Calculated properties

diamond-cubic Ge in Fd-3m, S on Ge's site next to interstitial O, at the measured lattice, charge +1, Cs symmetry, local vibrational mode: the highest of 3, an asymmetric Ge-O-Ge stretch; RPBE (remark: the cell may be too small); harmonic mode frequency ω (64-site supercell, Brillouin zone sampled at one point) 787 cm-1
wurtzite GaN in P63mc, Li on Ga's site next to Si on Ga's site, charge 0, Cs symmetry, local vibrational mode: the 8th highest of 11, mostly of atoms other than the defect's Si and Li, in a phonon gap; r²SCAN (remark: its lab check passed, but had no case like this); harmonic wavenumber ν̃ 402 cm-1; harmonic vibrational frequency with one ¹⁴N atom 2.29 Å from the defect's Li replaced by ¹⁵N 393 cm-1
hydroxylated bixbyite Y2O3(111) slab carrying 3.1 bridge-bonded OH per nm², band of the antisymmetric C-H stretch of CH3 bonded to Si (6 modes per cell) at the reacting site after the step O-H* + SiMe3(NMe2) → O-SiMe3* + HNMe2, simulation cell of 1.9 nm²; r²SCAN+rVV10 (remark: such values missed their lab check in r2SCAN+rVV10; the product may have lower forms); intensity-weighted centroid of the harmonic frequencies 3066 cm-1; anharmonic frequency (Morse estimate) 2936 cm-1; ω_harm (D in place of H) 2267 cm-1
clean Rh(111) surface, band of the antisymmetric Rh-O stretch of O bonded to C and three Rh (mixed with the skeletal bend at Rh bonded to O and 9 Rh; the lower in wavenumber of 2 such; one mode per cell) at the reacting site before the step OMe* + H* → MeOH (earlier: MeOH dissociates at a bond to H), simulation cell of 1.0 nm²; GGA-PBEsol (remark: such values missed their lab check in r2SCAN+rVV10); band position (harmonic approximation) 316 cm-1
hydroxylated (-111) face of monoclinic-phase HfO2 with singly coordinated OH at 2.3 nm⁻² and bridging OH at 2.3 nm⁻², band of the symmetric Mo-O stretch of O bonded to Hf and Mo (one mode per cell) at the reacting site after the step O-H* + O-MoO2Cl* → (O)2MoO2* + HCl (earlier: MoO2Cl2 binds at O-H and loses Cl as HCl), simulation cell of 1.3 nm²; GGA-PBEsol (remark: such values missed their lab check in r2SCAN+rVV10; other bonds also changed, which the equation doesn't show; the product may have lower forms); band position (harmonic approximation) 824 cm-1
low-cristobalite SiO2(101) (single-silanol coverage: 4.9 nm⁻²), band of the rock of CH3 bonded to Si (mixed with the antisymmetric Si-C stretch of CH3 bonded to Si; the 2nd highest in wavenumber of 3 such; 2 modes per cell) at the reacting site before the step O-SiMe3* + BCl3 → O-BCl2* + SiMe3Cl (earlier: SiMe3(NMe2) binds at O-H and loses NMe2 as HNMe2), simulation cell of 1.6 nm²; GGA-PBEsol (remark: such values missed their lab check in r2SCAN+rVV10); intensity-weighted centroid of the harmonic frequencies 740 cm-1
zincblende indium(III) phosphide in No. 216, Si_In–Be_In complex, charge 0, Cs symmetry, local vibrational mode: the 3rd highest of 12 found about its light atoms; PBEsol at r²SCAN's lattice (remark: further local modes may be missing; the cell may be too small); harmonic mode frequency ω (64-site supercell, Brillouin zone sampled at one point) 399 cm-1
rutile SnO2 in P42/mnm, N on O's site next to Nb on Sn's site, charge 0, Cs symmetry, local vibrational mode: the only one, mainly a stretch of Nb-N; HSE06 at r²SCAN's lattice (remark: its lab check passed, but had no case like this); harmonic wavenumber ν̃ 904 cm-1
fluorite calcium fluoride, F_i–O_F complex, charge -1, C3v symmetry, local vibrational mode: the highest of 3, shared by the defect's O and F; r²SCAN; harmonic wavenumber ν̃ 474 cm-1; ¹⁸O-labelled mode wavenumber in the harmonic approximation (label replacing the ¹⁶O of the defect) 457 cm-1; harmonic wavenumber (⁴⁴Ca in place of ⁴⁰Ca at a Ca 2.32 Å from the defect's O) 473 cm-1
HZO in No. 7, N_O–La_Hf complex, polar orthorhombic phase, Hf and Zr in alternate (001) planes, charge 0, at a 4-fold site of O, C1 symmetry, local vibrational mode: the only one, mainly a stretch of O-N; HSE06 at r²SCAN's lattice (remark: its lab check passed, but had no case like this; may lie within the host's longitudinal optical band); harmonic wavenumber ν̃ 877 cm-1
H/Si(100)-(2×1) at 1 ML coverage (one H on each dimerized Si), band of the N-C stretch of CH3 bonded to N (one mode per cell) at the reacting site after the step Si-H* + Hf(NEtMe)4 → Si-NEtMe* + HfH(NEtMe)3, simulation cell of 1.2 nm²; r²SCAN+rVV10 (remark: the product may have lower forms); band position (harmonic approximation) 1017 cm-1
Ru(0001)-(2×2)-O (hcp hollow, 1/4 ML), band of the antisymmetric C-H stretch of CH3 bonded to Ru (2 modes per cell) at the reacting site after the step Pt(MeCp)Me3 → Pt(MeCp)Me2* + Me*, simulation cell of 1.0 nm²; r²SCAN+rVV10 (remark: such values missed their lab check in r2SCAN+rVV10; the product may have lower forms); intensity-weighted centroid of the harmonic frequencies 3084 cm-1; anharmonic frequency (Morse estimate) 2952 cm-1; ω_harm (D in place of H) 2283 cm-1
clean Mo(110) surface, band of the C-H stretch of CH3 bonded to Al and Mo (the lower in wavenumber of 2 such; one mode per cell) at the reacting site after the step AlHMe2 → AlMe2* + H*, simulation cell of 1.1 nm²; rev-vdW-DF2 (remark: such values missed their lab check in r2SCAN+rVV10; the product may have lower forms); band position (harmonic approximation) 2646 cm-1
tetragonal SrTiO3 in I4/mcm, Mg on Ti's site next to interstitial H, charge -1, Cs symmetry, local vibrational mode: the 2nd highest of 3, a bend or wag of H across its bond to O; PBEsol at r²SCAN's lattice (remark: the perfect host has unstable modes in r2SCAN); harmonic wavenumber ν̃ 974 cm-1
amorphous InGaZnO4 with 6.9 OH per nm², band of the bend of OH bonded to Ga and Hf (the lower in wavenumber of 2 such; one mode per cell) at the reacting site after the step O-H* + HfCl4 → O-HfCl3* + HCl, 1.2 nm² cell; GGA-PBEsol (remark: such values missed their lab check in r2SCAN+rVV10; one small patch, and a learned potential made the glass; the product may have lower forms); band position (harmonic approximation) 537 cm-1
clean Ir(111) surface, band of the bend of IrH bonded to 9 Ir and Si (the lower in wavenumber of 2 such; one mode per cell) at the reacting site after the step SiH3* → SiH2* + H* (earlier: SiH4 dissociates at its bond to H), simulation cell of 1.0 nm²; r²SCAN+rVV10 (remark: such values missed their lab check in r2SCAN+rVV10; one H had left the Si atom beforehand, which the equation doesn't show; the product may have lower forms); band position (harmonic approximation) 356 cm-1; ω_harm (D in place of H) 247 cm-1
OH-terminated α-Al2O3(0001) with 15.3 bridging OH nm⁻², band of the antisymmetric Hf-O stretch of O bonded to two Al and Hf (mixed with the bend of OH bonded to two Al; skeletal bend at Al bonded to six O; the lower in wavenumber of 2 such; one mode per cell) at the reacting site after the step O-H* + (O)2HfCl2* → (O)3HfCl* + HCl (earlier: HfCl4 binds at O-H and loses Cl as HCl, then the grafted group loses Cl as HCl to another O-H), simulation cell of 1.4 nm²; GGA-PBEsol (remark: such values missed their lab check in r2SCAN+rVV10; the product may have lower forms; less sure, as it couples to atoms that were held); band position (harmonic approximation) 746 cm-1
monoclinic ZrO2 in P21/c, Ga on Zr's site next to Si on Zr's site, charge -1, C1 symmetry, local vibrational mode: the 2nd highest of 3; HSE06 at r²SCAN's lattice (remark: its lab check passed, but had no case like this); harmonic wavenumber ν̃ 885 cm-1
hydroxylated hexagonal La2O3(0001) surface with 10.0 OH/nm², band of the Hf-Cl stretch of Cl bonded to Hf (one mode per cell) at the reacting site after the step O-H* + O-HfCl3* → (O)2HfCl2* + HCl (earlier: HfCl4 binds at O-H and loses Cl as HCl), simulation cell of 1.2 nm²; rev-vdW-DF2 (remark: such values missed their lab check in r2SCAN+rVV10; one of several forms of this termination; the product may have lower forms; less sure, as it couples to atoms that were held); band position (harmonic approximation) 320 cm-1
4H-SiC(0001) surface with each topmost Si atom terminated by one OH group, band of the bend of OH bonded to Si (the higher in wavenumber of 2 such; one mode per cell) at the reacting site after the step O-H* + SiMe3(NMe2) → O-SiMe3* + HNMe2, simulation cell of 1.0 nm²; rev-vdW-DF2 (remark: an idealized termination; the product may have lower forms); band position (harmonic approximation) 958 cm-1
wurtzite aluminum nitride in No. 186, V_N–Si_Al complex, charge -1, Cs symmetry, local vibrational mode: the 2nd highest of 2, in a phonon gap; HSE06 at r²SCAN's lattice (remark: its lab check passed, but had no case like this); harmonic wavenumber ν̃ 601 cm-1
diamond(111), with one H on each top C atom, band of the symmetric C-H stretch of CH3 bonded to N (6 modes per cell) at the reacting site after the step C-H* + Hf(NMe2)4 → C-Hf(NMe2)3* + HNMe2, 0.9 nm² cell; r²SCAN+rVV10 (remark: the product may have lower forms); intensity-weighted centroid of the harmonic frequencies 2923 cm-1; anharmonic frequency (Morse estimate) 2794 cm-1; ω_harm (D in place of H) 2101 cm-1
zinc-blende GaAs in F-43m, C on As's site next to Ga on As's site, charge +1, Cs symmetry, local vibrational mode: the 3rd highest of 3, mainly a stretch of Ga-C; HSE06 at r²SCAN's lattice (remark: the structure may be metastable in r2SCAN; the ground state's spin is unsure); harmonic mode frequency ω (64-site supercell, Brillouin zone sampled at one point) 582 cm-1
β-Si3N4(0001) (NH2: 6.0 nm⁻², NH: 6.0 nm⁻²), gain peak (mostly the N-H stretch of hydrogen-bonded NH2 bonded to Hf and Si) in the infrared difference spectrum (after less before, reacting groups only, field normal to the surface, 20 cm-1 line width) of the step N-H* + HfCl4 → N-HfCl3* + HCl, simulation cell of 1.5 nm²; r²SCAN+rVV10 (remark: such values missed their lab check in r2SCAN+rVV10; the product may have lower forms); band position (harmonic approximation) 3320 cm-1